DFT results

Sc2Te (space group P63mc); SevenNet-l3i5 (machine-learned potential); shear modulus (Hill average) 22.88 GPa; Young's modulus (Hill average) 58.85 GPa; elastic constant C11 67.56 GPa; elastic constant C12 28.59 GPa; elastic constant C13 37.10 GPa; elastic constant C33 74.78 GPa
CdS (space group R3m); PET-OMat-S (machine-learned potential); shear modulus (Hill average) 17.89 GPa; Young's modulus (Hill average) 48.28 GPa; elastic constant C11 79.03 GPa; elastic constant C12 43.69 GPa; elastic constant C13 36.93 GPa; elastic constant C33 87.14 GPa; vs experiment: CdS (P63mc): Young's modulus = 45 GPa; CdS (hexagonal, P63mc): shear modulus = 15 GPa (293 K, polycrystal average from single-crystal data)
Ca5Te4Se (space group C2/m); SevenNet-l3i5 (machine-learned potential); shear modulus (Hill average) 18.52 GPa; Young's modulus (Hill average) 47.51 GPa; Poisson's ratio (Hill average) 0.282; longitudinal speed of sound in a polycrystal 3.828 km/s; transverse speed of sound in a polycrystal 2.108 km/s; elastic Debye temperature 221.6 K
V3WC4 (space group P4/mmm); DFT (PBEsol) (remark: doubtful); shear modulus (Hill average) 227.1 GPa; Young's modulus (Hill average) 557.8 GPa; elastic constant C33 764.0 GPa; Poisson's ratio (Hill average) 0.228; longitudinal speed of sound in a polycrystal 8.611 km/s; transverse speed of sound in a polycrystal 5.111 km/s
CdH12TeO9 (space group R3), cell parameters taken from MgH12TeO9; DFT (PBEsol); shear modulus (Hill average) 13.77 GPa; Young's modulus (Hill average) 38.18 GPa; elastic constant C11 90.39 GPa; elastic constant C12 57.82 GPa; elastic constant C13 34.10 GPa
Ru3Co5 (space group Cmmm); PET-OMat-S (machine-learned potential); shear modulus (Hill average) 124.2 GPa; Young's modulus (Hill average) 299.2 GPa; Poisson's ratio (Hill average) 0.204; longitudinal speed of sound in a polycrystal 5.636 km/s; transverse speed of sound in a polycrystal 3.437 km/s; elastic Debye temperature 496.4 K
Cd4GeSiO8 (space group P2/m); SevenNet-l3i5+D3(BJ) (machine-learned potential); shear modulus (Hill average) 54.56 GPa; Young's modulus (Hill average) 148.1 GPa; Poisson's ratio (Hill average) 0.357; longitudinal speed of sound in a polycrystal 5.906 km/s; transverse speed of sound in a polycrystal 2.786 km/s; elastic Debye temperature 414.2 K
Ta4Mo3 (space group C2/m); EAM (force field); shear modulus (Hill average) 86.10 GPa; Young's modulus (Hill average) 228.0 GPa; Poisson's ratio (Hill average) 0.324; longitudinal speed of sound in a polycrystal 4.827 km/s; transverse speed of sound in a polycrystal 2.463 km/s; elastic Debye temperature 320.1 K
La2Cr2C3 (space group C2/m); SevenNet-l3i5 (machine-learned potential); shear modulus (Hill average) 31.32 GPa; Young's modulus (Hill average) 86.10 GPa; Poisson's ratio (Hill average) 0.374; longitudinal speed of sound in a polycrystal 4.915 km/s; transverse speed of sound in a polycrystal 2.202 km/s; elastic Debye temperature 297.6 K
Mg4La4CdHg3In4 (space group P-43m), on the lattice of Mg4La4Zn3CdIn4; hybrid DFT (HSE06) (remark: doubtful: differences from other cells or methods may come from unequal k-meshes, smearings or other settings); shear modulus (Hill average) 16.40 GPa; Young's modulus (Hill average) 45.21 GPa; elastic constant C11 76.60 GPa; elastic constant C12 54.30 GPa; elastic constant C44 21.25 GPa
Ni3Zn2PtCu9 (space group Cm); PET-OMat-S (machine-learned potential); shear modulus (Hill average) 52.57 GPa; Young's modulus (Hill average) 141.5 GPa; Poisson's ratio (Hill average) 0.346; longitudinal speed of sound in a polycrystal 4.772 km/s; transverse speed of sound in a polycrystal 2.317 km/s; elastic Debye temperature 337.3 K
GaAlPSb (space group P3m1); DFT (r2SCAN); shear modulus (Hill average) 38.35 GPa; Young's modulus (Hill average) 96.09 GPa; elastic constant C11 115.7 GPa; elastic constant C12 40.15 GPa; elastic constant C13 29.41 GPa; elastic constant C33 156.0 GPa
K2SiBr6 (space group I4/m); PET-OMat-S+D3(BJ) (machine-learned potential); shear modulus (Hill average) 5.91 GPa; Young's modulus (Hill average) 15.75 GPa; elastic constant C11 27.53 GPa; elastic constant C12 5.92 GPa; elastic constant C13 13.06 GPa; elastic constant C33 22.40 GPa
TlHBr2 (space group I4/mcm); DFT (r2SCAN); shear modulus (Hill average) 6.94 GPa; Young's modulus (Hill average) 18.34 GPa; elastic constant C11 30.22 GPa; elastic constant C12 18.07 GPa; elastic constant C13 12.60 GPa
ZnIn2GeN4 (space group I-42m); DFT (PBEsol); shear modulus (Hill average) 69.03 GPa; Young's modulus (Hill average) 180.2 GPa; elastic constant C11 207.4 GPa; elastic constant C12 123.8 GPa; elastic constant C13 129.3 GPa
HgMg4S2Te3 (space group R3m); PET-OMAD-S (machine-learned potential); shear modulus (Hill average) 12.15 GPa; Young's modulus (Hill average) 33.20 GPa; elastic constant C11 61.10 GPa; elastic constant C12 33.05 GPa; elastic constant C13 29.51 GPa; elastic constant C33 67.91 GPa
C26H17I2NO4 (space group P-1); SevenNet-l3i5+D3(BJ) (machine-learned potential); shear modulus (Hill average) 2.72 GPa; Young's modulus (Hill average) 7.40 GPa; Poisson's ratio (Hill average) 0.361
TaPt2Al5 (space group I4/mmm); MACE-MPA-0 (machine-learned potential); shear modulus (Hill average) 63.63 GPa; Young's modulus (Hill average) 166.6 GPa; elastic constant C11 197.8 GPa; elastic constant C12 95.68 GPa; elastic constant C13 115.8 GPa; elastic constant C33 291.9 GPa
CdSiF6 (space group R-3); WC; shear modulus (Hill average) 19.03 GPa; Young's modulus (Hill average) 45.67 GPa; elastic constant C11 53.41 GPa; elastic constant C12 0.76 GPa; elastic constant C13 15.64 GPa
HfZrS3Se (space group Pm); r2SCAN+D3(BJ); shear modulus (Hill average) 25.66 GPa; Young's modulus (Hill average) 62.55 GPa; Poisson's ratio (Hill average) 0.219
Ga4B2As5Sb (space group P3m1); BEEF-vdW; shear modulus (Hill average) 41.17 GPa; Young's modulus (Hill average) 102.0 GPa; elastic constant C11 119.6 GPa; elastic constant C12 36.58 GPa; elastic constant C13 29.35 GPa; elastic constant C33 157.0 GPa
Fe3Au8 (space group C2/m); SevenNet-l3i5 (machine-learned potential) (remark: doubtful: it relaxed to a cell whose proportions differ from the given one's by over 8%); shear modulus (Hill average) 24.25 GPa; Young's modulus (Hill average) 68.70 GPa; Poisson's ratio (Hill average) 0.416; longitudinal speed of sound in a polycrystal 3.255 km/s; transverse speed of sound in a polycrystal 1.232 km/s; elastic Debye temperature 163.6 K
Zr2Co2Ni (space group Immm); MACE-MPA-0 (machine-learned potential); shear modulus (Hill average) 35.69 GPa; Young's modulus (Hill average) 99.62 GPa; Poisson's ratio (Hill average) 0.396; longitudinal speed of sound in a polycrystal 5.145 km/s; transverse speed of sound in a polycrystal 2.139 km/s; elastic Debye temperature 290.3 K
Cu2CdSnSe3Te (space group Amm2); PET-OMAD-S (machine-learned potential); shear modulus (Hill average) 18.77 GPa; Young's modulus (Hill average) 50.65 GPa; highest zone-centre vibration of the computed cell 219.3 cm⁻¹; energy relative to the Cm order 6.303 meV/atom; Poisson's ratio (Hill average) 0.349; longitudinal speed of sound in a polycrystal 3.701 km/s
SrCu3Si4O12 (space group Im-3); MACE-MPA-0 (machine-learned potential); shear modulus (Hill average) 149.6 GPa; Young's modulus (Hill average) 373.4 GPa; elastic constant C11 412.8 GPa; elastic constant C12 163.7 GPa; elastic constant C44 169.1 GPa; Poisson's ratio (Hill average) 0.248
Cd2ZnS3 (space group Cc); Stillinger-Weber (force field); shear modulus (Hill average) 35.40 GPa; Young's modulus (Hill average) 90.08 GPa; Poisson's ratio (Hill average) 0.272; longitudinal speed of sound in a polycrystal 4.937 km/s; transverse speed of sound in a polycrystal 2.762 km/s; elastic Debye temperature 321.7 K
Cd2HgZnS4 (space group P1); Stillinger-Weber (force field); shear modulus (Hill average) 32.46 GPa; Young's modulus (Hill average) 83.64 GPa; highest zone-centre vibration of the computed cell 425.7 cm⁻¹; energy relative to the Pm order with 62% unlike pairs 0.366 meV/atom; Poisson's ratio (Hill average) 0.288; longitudinal speed of sound in a polycrystal 4.476 km/s
Co3Ag2Cu2 (space group I4mm); SevenNet-l3i5 (machine-learned potential); shear modulus (Hill average) 47.08 GPa; Young's modulus (Hill average) 127.5 GPa; elastic constant C11 233.3 GPa; elastic constant C12 76.06 GPa; elastic constant C13 125.0 GPa; elastic constant C33 200.1 GPa
Fe2NiPd (space group P4/mmm); EAM (force field); shear modulus (Hill average) 46.80 GPa; Young's modulus (Hill average) 127.0 GPa; elastic constant C11 173.4 GPa; elastic constant C12 133.6 GPa; elastic constant C13 133.0 GPa; elastic constant C33 180.5 GPa
In5AlP3Sb3 (space group Amm2); MACE-MPA-0 (machine-learned potential); shear modulus (Hill average) 18.10 GPa; Young's modulus (Hill average) 48.65 GPa; Poisson's ratio (Hill average) 0.344; longitudinal speed of sound in a polycrystal 3.597 km/s; transverse speed of sound in a polycrystal 1.755 km/s; elastic Debye temperature 200.9 K
TiZrNiSi3 (space group Amm2); MACE-MPA-0 (machine-learned potential); shear modulus (Hill average) 50.62 GPa; Young's modulus (Hill average) 135.3 GPa; Poisson's ratio (Hill average) 0.337; longitudinal speed of sound in a polycrystal 6.338 km/s; transverse speed of sound in a polycrystal 3.146 km/s; elastic Debye temperature 423.8 K
FePtPd3Ni3 (space group Pmm2); EAM (force field); shear modulus (Hill average) 53.49 GPa; Young's modulus (Hill average) 145.2 GPa; Poisson's ratio (Hill average) 0.357; longitudinal speed of sound in a polycrystal 4.494 km/s; transverse speed of sound in a polycrystal 2.117 km/s; elastic Debye temperature 301.8 K